Formula, Symmetry, Case, Functional, Remark, Result
amorphous InGaO_x (In/Ga = 1/2), -, "In atom (neighbours O at 2.08, 2.08, 2.11, 2.12 and 2.24 Å; nearest metal Ga at 2.91 Å; 2.49 Å from the defect) at an O vacancy (charge +2; the missing O was bonded to 2 In and 1 Ga; nearest metals Ga at 2.2 Å, In at 2.5 Å, Ga at 2.5 Å, In at 2.9 Å and In at 3.5 Å)", HSE06 on r2SCAN geometries, "such values missed their lab check, which had only other elements; a learned potential made the glass; the sign means little, as η is near 1", ¹¹⁵In quadrupole coupling C_Q (eQV_zz/h) -219 MHz; EFG asymmetry parameter η 0.90
Si, -, "substitutional Zn neighboring the H interstitial, energetically preferred configuration in each charge state", hybrid DFT (HSE06), it may have changed its form, "change in defect formation energy at +2% biaxial strain in the (001) plane, most favorable orientation, charge state -1, Fermi level at the VBM -357 meV"
hydroxylated (001) surface of anatase TiO2 with 4.7 terminal OH groups per nm², -, "C atom (in C3H9O3Ti; bonded to 3 H and O; one of 3 alike) of the adsorbed product of the step O-H* + Ti(OMe)4 → O-Ti(OMe)3* + MeOH, coverage = 0.78/nm2", HSE06 ΔSCF on r2SCAN+rVV10 geometries, "its lab check passed, but had no case like this; the real surface's full reconstruction is left out; the product may have lower forms", "C 1s binding energy (referenced to the vacuum level of the adsorbate-free surface, calibrated to one measured line) 291.82 eV"
otherwise H-saturated 2×1 Si0.25Ge0.75(001) surface, -, "band of the symmetric B-H stretch of BH2 bonded to two Si (one mode per cell) at the reacting site after the step B2H6(g) → BH3* + BH3(g) (at the two atoms of one dimer (bare Si and bare Si)), cell area 2.5 nm²", DFT-PBEsol, the product may have lower forms, mean length of the bonds involved in the stretch 1.211 Å
RuO2, P42/mnm, "Ar migration by the interstitial mechanism, at the highest saddle for diffusion along [001], Ar next to 6 O and 6 Ru", DFT (r2SCAN), "run without spin, though r2SCAN would give the crystal moments", net Bader charge of argon 0.02 e; QTAIM atomic basin volume of Ar 12.6 Å^3
ZrS2-supported ZrSSe layer (S-Zr-Se bottom to top) in AbC CbA registry, -, "stacking listed bottom to top, anions in uppercase, layers strained to a common in-plane lattice constant", optB86b-vdW, not checked against measurements, potential step ΔV (upper minus lower vacuum) -16.0 mV
gas-phase reaction AlMeCl2(NCMe) → AlMeCl2 + MeCN, -, NCMe: acetonitrile, a collision-limit estimate on PBE0-D3(BJ), not checked against measurements, upper limit of log10 k∞ (k∞ in s⁻¹) at 200 °C 6.4; upper limit of log10 k∞ (k∞ in s⁻¹) at 300 °C 8.4; upper limit of log10 k∞ (k∞ in s⁻¹) at 400 °C 9.7
reaction Ru(chd)(CO)3* → Ru(chd)(CO)2* + CO* on Ru/Si-terminated CsCl-type RuSi(110), -, "chd: 1,3-cyclohexadiene", r2SCAN+rVV10//rev-vdW-DF2, this method puts whole depositions too far uphill, reaction energy at infinite separation of the adsorbed species -1.28 eV
first intermediate of Ge–O bond scission in Ge(OH)3-OGe(OH)3 (GeO2 cluster model) by HF in water, -, "1 further explicit water, etchant at 1 mol/L, associative path; at this point: adduct", B3LYP-D4/C-PCM, -, r(Ge–O_leaving) 1.857 Å; internuclear separation R(Ge–F) of the new bond 1.881 Å; angle between the newly formed bond and the leaving-group bond 177 °
amorphous GaZnO_x (Ga/Zn = 1/5), -, "O atom (bonded to 4 Zn; 2.94 Å from the defect) at an O vacancy (charge 0; the missing O was bonded to 4 Zn; nearest metals Zn at 1.5 Å, Zn at 1.5 Å, Zn at 1.9 Å, Zn at 2.4 Å and Zn at 3.4 Å)", LAK on r2SCAN geometries, such values missed their lab check; a learned potential made the glass, ¹⁷O quadrupole coupling constant (C_Q) 1.70 MHz
aqueous equilibrium [Co(C10H12N2O8)(H2O)]²⁻ ⇌ [Co(C10H12N2O8)(OH)]³⁻ + H⁺, -, "ligand, in any protonation state: ethylenediaminetetraacetate", PBE0-D3(BJ)/SMD//B3LYP-D4 with 12 explicit outer waters, the same calculation in ωB97M-V/SMD missed its lab check; the method's mean absolute error on like measurements is 2.2 log units, pKa (25 °C) 12.4
near-interface V_Ga for SiO2 on polar-face GaN, -, "0.6 Å into the GaN from interface 1 (Ga-face (0001) GaN against SiO2), site bonded to 3 N + 1 O", hybrid DFT (HSE06), one site in one model; includes a wider rearrangement of the stack; not converged with the cell's size; this method missed its lab check; includes rebonding, ΔQ = (Σ m_i ΔR_i²)^½ between charge states +3 and +1 14.4 amu^½ Å
bare Nb(110) facet, -, "reaction NH3 → NH2* + H* (dissociative adsorption), 1.23 nm² surface cell", r2SCAN+rVV10, -, "Bader net atomic charge on the reacting Nb atom, transition state 0.03 e; Bader net atomic charge on the reacting N atom, transition state -1.26 e; Bader net atomic charge on the reacting H atom, transition state -0.01 e"
amorphous In-Zn oxide (In:Zn = 2:1), -, "Zn atom (bonded to 4 O; 2.43 Å from the defect) at interstitial H (charge +1; as a hydroxyl; nearest metals Zn at 2.4 Å, In at 2.6 Å, In at 2.8 Å, In at 2.9 Å and In at 3.0 Å)", LAK on r2SCAN geometries, such values missed their lab check; a learned potential made the glass; the structure isn't a minimum in HSE06, nuclear quadrupole coupling constant C_Q of ⁶⁷Zn -18.2 MHz
near-interface H interstitial in HfO2/Ge(001), -, "3.8 Å into the amorphous HfO2 from interface 1, the upper (001) face of Ge against HfO2, bonded to 1 O at charge +1, bonded to 3 Hf at charge -1", TASK, one site in one model; one charge is only metastable; includes a wider rearrangement of the stack; its rebonding leaves an atom further out short of a bond; its depth differs with its charge; the same calculation in HSE06 missed its lab check, Fermi energy relative to the Ge VBM at which charge states +1 and 0 are equally stable 2.01 eV; Fermi energy relative to the Ge VBM at which charge states +1 and -1 are equally stable 1.02 eV
"In-O bond breaking in In(OH)2(H2O)-OSn(OH)3 by aqueous HF2⁻, as a cluster model of an oxide of In, Ga, Zn or Sn (IGZO, ITO and the like)", -, "3 addl. explicit H2O, 1 M etchant, alt. path (not lowest found), ligand association at the metal first", r2SCAN-D4/SMD//B3LYP-D4, "this method missed its lab check; the metal has fewer neighbors than in many solids, so may react far more easily than its film; the metal may hold too few waters; ωB97M-V's barriers on metals are below measured ones; forms with a further bridge, which can be much lower, were left out", "effective activation Gibbs energy at 25 °C (maximum rise above the lowest preceding minimum, reactants included) 53.9 kJ mol⁻¹"
gas-phase dissociative ionization e⁻ + RhH(chd) → RhH + chd⁺ + 2 e⁻, -, "chd: 1,3-cyclohexadiene", CCSD(T)//ωB97X-D3(BJ), not checked against measurements; some of this molecule's thresholds have a large triples correction, "E_th (thermochemical, 0 K) 10.58 eV"
amorphous indium gallium zinc oxide with an atomic ratio of In:Ga:Zn = 1:4:1, -, "Ga atom (bonded to 4 O; 2.83 Å from the defect) at an O vacancy (charge +2; the missing O was bonded to 1 In, 2 Ga and 1 Zn; nearest metals In at 2.4 Å, Ga at 2.5 Å, Zn at 2.7 Å, Ga at 2.8 Å and Zn at 3.2 Å)", LAK on r2SCAN geometries, such values missed their lab check; a learned potential made the glass; includes a lasting rearrangement of the glass, gallium-71 quadrupolar coupling C_Q 15.9 MHz
initially bare (110)-oriented rutile SnO2 after a surface uptake of 4.7 × 10¹⁴ HBr/cm², -, 1.29 nm² surface cell, r2SCAN+rVV10, sensitive to the slab's thickness, mean net atomic charge (Bader) of added H with 1 O neighbours 0.61 e; average H-O distance for added H with 1 bonded O neighbors 0.986 Å
the aqueous reaction NH2OH + SiH2(OH)(SiH3) → SiH2(OH)(ONH2) + SiH4, -, "undissociated molecules at 1 mol/L in pure water, no explicit solvent", ωB97M-V/C-PCM//B3LYP-D4, checked against only a few measurements, change in Gibbs energy on reaction at 25 °C -109.2 kJ mol⁻¹
CdTe, -, "Sb substitutional on Cd, net magnetization 0 μB (q = +1), 1 μB (q = 0)", hybrid DFT (HSE06), such energies were too low in their lab check, "vertical photoionisation energy for electron release from charge state 0 0.89 eV; vertical optical emission energy, defect to valence band, charge 0 before capture 0.62 eV"
wurtzite-type Zn0.67Mg0.33O with beryllium substituted on 4.17% of the cation sites, -, "zero pressure, single Zn30Mg16Be2O48 SQS realization, uniform (no nucleation or domain walls) switching through the layered hexagonal structure", DFT (LDA), not checked against measurements, "switching barrier E_b 67.2 meV per formula unit; reaction energy of polarization switching, E_final − E_initial, without dopant rearrangement -1.1 meV per formula unit; P_s along c (ΔP/2) 86.0 μC/cm2"
elementary step H2O* → OH* + H* on Cl-covered Mo(110) with 5.3 preadsorbed Cl atoms per nm², -, surface cell area 1.12 nm², harmonic transition-state theory on RPBE//rev-vdW-DF2, -, log10 k_f(200 °C) in s⁻¹ 5.1; log10 k_f(300 °C) in s⁻¹ 6.5; log10 k_f(400 °C) in s⁻¹ 7.4; log10 of the backward rate constant in site⁻¹ s⁻¹ at 300 °C and unit coverages -1.5
formation of Sn(CH2)(CH3)3 and CHF3 from Sn(CH3)4 and CF3 via gas-phase abstraction, -, -, PW6B95-D3(BJ)//ωB97X-D3(BJ), -, enthalpy of reaction at 298 K -8.3 kJ mol⁻¹